{"compound": "hexagonal NpCl3", "space_group": "P6_3/m", "system": "(0001)-oriented surface, film thickness 4.2 Å", "method": "DFT-PBEsol", "surface energy σ [J m-2]": 0.14}
{"compound": "CuPt-ordered In2PAs", "system": "indium-site gallium (Ga_In) (next to 3 As and 1 P), sublattice concentration 1/14", "method": "MACE-MPA-0 (machine-learned potential)", "substitution energy E_sub [eV]": -0.26}
{"compound": "monoclinic SnGeZrF8", "space_group": "Cm", "method": "rev-vdW-DF2", "calculated VBM–CBM gap [eV]": 4.17}
{"compound": "tetragonal TaMo8", "space_group": "I4/mmm", "system": "(100)-oriented surface, film thickness 9.4 Å", "method": "DFT-r2SCAN", "nearest-neighbor distance averaged over all atoms [Å]": 2.626, "slab thickness between the outermost nuclei [Å]": 7.668, "minimum distance between any two atoms [Å]": 2.527}
{"compound": "orthorhombic Co7Ag3", "space_group": "Amm2", "method": "DFT-PBEsol", "atomic volume [Å^3/atom]": 12.5}
{"compound": "tetragonal LiAlO2", "space_group": "I4_1/amd", "system": "(110)-oriented surface, film thickness 8.2 Å", "method": "DFT-HSE06", "surface energy σ [J m-2]": 2.06}
{"compound": "Li", "system": "(0001) film, about 15 Å thick, with Ag for the outermost Li", "method": "LDA (VWN)", "N(E) within ~0.2 eV of EF [states/eV per atom]": 0.383}
{"compound": "Si4C3Sn", "space_group": "R3m", "system": "neutral Si vacancy (next to 1 C), 32-atom cell, from the pure elements", "method": "DFT-r2SCAN", "E_form [eV]": 0.69}
{"compound": "monoclinic HgGa2Se2Te2", "space_group": "C2", "system": "neutral argon interstitial (Ar_i), 35-atom simulation cell, with respect to the elemental phases", "method": "DFT-HSE06", "E_form [eV]": 2.23}
{"compound": "hexagonal Cu3Sn", "space_group": "P6_3/mmc", "system": "tin-site scandium (Sc_Sn), sublattice concentration 1/6", "method": "DFT-HSE06", "N(E) within ~0.4 eV of EF [states/eV per atom]": 0.252}
{"compound": "tetragonal Mn2FeCo", "space_group": "I4/mmm", "method": "DFT-PBEsol", "remark": "doubtful: the cells may be in different spin or electronic states, so their differences needn't come from the stated change", "cell parameter a [Å]": 3.446, "length of lattice vector c [Å]": 6.883}
{"compound": "rhombohedral SrAu3", "space_group": "R-3m", "system": "(10-10)-oriented surface, film thickness 12.1 Å", "method": "DFT-HSE06", "calculated VBM–CBM gap [eV]": 0.00}